Calculated properties

Crystal  Symmetry  System  Functional  Remark  Result
diamond (carbon)  -  As interstitial (As_i), at the global minimum of its migration energy profile  DD-r2SCAN  a rival form or path lies close; the same calculation in r2SCAN missed its lab check  relaxation volume for q = -1, EF at the VBM 22.3 Å³; charge-state -1 relaxation volume, Fermi level pinned to the conduction band edge 21.4 Å³
p(2×2)-O/Ir(111) (0.25 ML, fcc hollow)  -  Cl atom (bonded to 3 Ir of the surface) of reacted MoOCl4 (split into Cl3MoO (on Ir and O) and Cl (on Ir)), adsorbed at a surface density of 0.98 × 10¹⁴ per cm²  RPBE ΔSCF on r2SCAN+rVV10 geometries  its lab check passed, but had no case like this; other products may be lower  binding energy of the Cl 2p3/2 photoemission line (zero at the Fermi level, calibrated using one measured line) 198.61 eV
Ni in place of one Mo atom 4.6 Å below the Si-terminated hexagonal MoSi2(10-11) surface  -  -  RPBE on rescaled rev-vdW-DF2 geometries  the same calculation in rev-vdW-DF2 missed its lab check on pure metals  E_sub (Ni replacing Mo, vs. solid Mo and FM solid Ni) 1.58 eV
Ge(110) covered by 1 ML F (one per top Ge atom)  -  etch step (*Ge)GeF3 + Br(g) → *Ge• + GeBrF3(g) (Br• breaking the last Ge-Ge back bond; once the site has reacted with 2 F2), 1.36 nm² surface cell  r2SCAN+rVV10  other bonds change too; without the halogen atom's spin-orbit coupling  zero-point correction to ΔEr, non-interacting reactants to non-interacting products -0.01 eV
chlorine-on-oxygen substitutional defect in amorphous indium-gallium-zinc oxide (In:Ga:Zn molar ratio of 5:1:6)  -  threefold O site in the pristine host, with Ga at 1.82 Å and In at 2.13 and 2.19 Å  HSE06 (relaxed in HSE06)  a learned potential made the glass; not checked against measurements; one site in one model  Fermi level, counted upwards from the conduction band minimum, at which the ion takes two electrons and parts into a neutral O vacancy and a distant ion (charge +1) 0.66 eV
amorphous Al3O3N  -  reaction Al-N + NH3 → Al-NH2 + H-N of one molecule with one Al-N bond, at one 1.92 Å bond picked as typical, with the attacked Al bonded to 2 O and 2 N, and the leaving N to 4 Al at angles of 100°, 101° and 113° to the bond  r2SCAN+rVV10  a learned potential made the glass; other bonds change too; rough, as the saddle's unstable mode wasn't resolved; includes a lasting rearrangement of the glass  change in zero-point energy from the isolated gas molecule and empty glass to the transition state 0.06 eV
hydrolytic cleavage of the germanium–oxygen bond of the SiGe model compound Ge(SiH3)3-OH by H2O in an aqueous medium  -  alt. to lowest path found, associative mechanism, pure H₂O, 3 additional explicit H₂O  LC-ωPBE-D3(BJ)/SMD//B3LYP-D4  this method missed its lab check  Gibbs free energy barrier at 25 °C (largest rise from the reactants or any preceding minimum) 111.0 kJ mol⁻¹
zircon-type hafnium orthosilicate  -  Y–Si complex (Y_Hf–Si_Hf), charge -2, spin 1/2, about C1 symmetry, nucleus: Y with 8 O at 2.18 to 2.39 Å, part of the defect, 3.2 Å from the atom with the most spin  r2SCAN on HSE06 geometries  the isotropic part lacks core polarization  isotropic hyperfine constant a of yttrium-89 -1.06 MHz; ⁸⁹Y uniaxial hyperfine constant (A∥ − a_iso)/2 -0.14 MHz
diamond cubic elemental silicon  Fd-3m, cubic  Se–S complex (Se_Si–S_Si), q = +1, S = 1/2, approximately C_3v symmetry  DD-PBE0 on HSE06 geometries  probably depends on the cell's size; sensitive to the k-mesh  N↑ − N↓ summed over all S atoms 0.02 electrons; N↑ − N↓ summed over all Se atoms 0.02 electrons; N↑ − N↓ summed over all Si atoms 0.96 electrons
a-TiO2  -  reaction Ti-O + H2S → Ti-SH + H-O of one molecule with one Ti-O bond, one bond chosen as representative, 2.17 Å long, coordination 6 O at the attacked Ti and 3 Ti at the leaving O, angles to the bond at that O 102° and 112°  r2SCAN+rVV10  this method missed its lab check on reaction energies; a learned potential made the glass; other bonds change too; the search is unsure in glasses with a metal; the attacked bond doesn't fully break; includes a lasting rearrangement of the glass  G(products) − G(reactants) at 25 °C with each gas at 1 bar 2.70 eV; G(products) − G(reactants) at 400 °C with each gas at 1 bar 3.40 eV; G(products) − G(reactants) at 900 °C with each gas at 1 bar 4.29 eV
antipolar orthorhombic (Pbca) ZrO2 with Lu on 6.25% of the cation sites and compensating vacancies on 1.56% of the O sites  -  clamped to the polar phase's (001) plane at -2% biaxial strain, in its own lowest orientation, one quasi-random Zr30Lu2O63 cell  DFT (PBEsol)  not checked against measurements  ΔE vs. polar Pca21 film -36.8 meV per formula unit
the reaction WOF4* → WOF3* + F* on Si-terminated tetragonal WSi2(112) precovered with 12.1 O per nm²  -  1.24 nm² cell  harmonic transition-state theory on rev-vdW-DF2  this method missed its lab check on clean surfaces' barriers; the surface itself rearranges; the layer rearranges into a higher form than its reference, and a lower one may exist; the barrier may be too high, as the path starts above the reactants' lowest state; may include a further rebuilding of the surface; DFT didn't follow the whole path; an earlier saddle may be higher  log10 of the site-normalized backward rate constant in s⁻¹ at unit coverages, 300 °C -1.6
aqueous [Fe(H3SiO4)2(H2O)4] complex  -  octahedral, quintet, ligand bound by 2 O, protonated at O ×6; ligand, in any protonation state: silicate  ωB97M-V/SMD//B3LYP-D4 with no outer waters  -  HOMO energy -8.097 eV; LUMO eigenvalue (state may have diffuse character) 0.423 eV; Gibbs energy of solvation in a continuum solvent -281.9 kJ mol⁻¹; dipole magnitude 23.31 D
zinc-blende gallium(III) arsenide  F-43m, cubic  Zr-on-Ga substitution (Zr_Ga), total magnetic moment 0 μB for q = +1 and 1 μB for q = 0  DD-r2SCAN  such values missed their lab check  0 K emission peak width (FWHM) for capture of a CBM electron by the +1 charge state 0.10 eV; emission linewidth at 0 K for hole capture by the 0 charge state 0.10 eV
the reaction Hf(NH2)Cp2Cl* → Hf(NH2)Cp2* + Cl* on Hf/N-terminated HfN(100)  -  -  optB88-vdW//rev-vdW-DF2  the same calculation in rev-vdW-DF2 missed its lab check  ETS − EIS, with the adsorbed reactant as initial state 0.26 eV
Co (cobalt metal)  P63/mmc, hexagonal  unsupported 1.1-nm-thick nanosheet with (11-20) faces, made, conduction along [1-100] at 300 K, 9 atomic planes thick  r2SCAN on rescaled PBEsol geometries  not checked against measurements; a lower magnetic state may have been missed  width-normalized ballistic conductance at ΔEF = -0.2 eV 12.2 G₀/nm; width-normalized ballistic conductance at ΔEF = -0.1 eV 13.0 G₀/nm; width-normalized ballistic conductance at ΔEF = +0.1 eV 12.5 G₀/nm; width-normalized ballistic conductance at ΔEF = +0.2 eV 13.7 G₀/nm